tetragonal Cs$_2$CdCoO$_4$ (cesium cadmium cobalt oxide) (space group I$\bar{4}$, tetragonal) was studied in r2SCAN+U, where its density equals 5.28 g/cm³ and its energy above competing phases equals 64 meV/atom.
Within HSE, orthorhombic BPH$_4$ (space group Pmma, orthorhombic) is found to have a calculated band gap of 5.74 eV.
monoclinic ZnSb$_2$ (zinc antimonide) (space group C2/c, monoclinic) was studied in r²SCAN, where its free path beyond which half of the heat is carried at 300 K by the Boltzmann equation in r2SCAN equals 154.6 nm and its share of the heat-carrying phonons' scattering that is by four-phonon collisions at 300 K by the Boltzmann equation in r2SCAN equals 12.5 %.
Within r²SCAN, cubic Sc$_3$ZrN$_4$ (scandium zirconium nitride) (space group Pm$\bar{3}$m, cubic) (spin-orbit: if heavy) is found to have a resistivity at 300 K of a square wire 8 nm wide in r2SCAN, with any correction for spin-orbit coupling of 25.7 μΩ cm.